{"formula": "Ti2Ge", "sg": "P-62m", "xc": "GGA-PBEsol", "formation energy [eV/atom]": -0.69}
{"formula": "MoTi2Al", "sg": "Fm-3m", "xc": "GGA-PBEsol", "formation energy [eV/atom]": -0.32}
{"formula": "SrSiO3", "sg": "Pm-3m", "xc": "MACE-MPA-0 (machine-learned potential)", "formation energy [eV/atom]": -2.87, "lab value": "SrSiO3 (C2/c): formation enthalpy -371.2 kcal/mol (single crystal, 298 K)"}
{"formula": "CrCo2Ni2", "sg": "C2/m", "xc": "r2SCAN meta-GGA", "remark": "doubtful", "formation energy [eV/atom]": 0.10}
{"formula": "ScTiFe2Re2", "sg": "Imm2", "xc": "SOGGA", "formation energy [eV/atom]": -0.21}
{"formula": "LaRh2Si2P", "sg": "I4/mmm", "xc": "r2SCAN+SOC", "formation energy [eV/atom]": -0.97}
{"formula": "ordered Zr0.5Ti0.5Fe2", "sg": "F-43m", "xc": "GGA-PBEsol", "remark": "doubtful", "formation energy [eV/atom]": -0.32}
{"formula": "CuSn3O4", "sg": "Pmm2", "xc": "rVV10", "formation energy [eV/atom]": -1.19}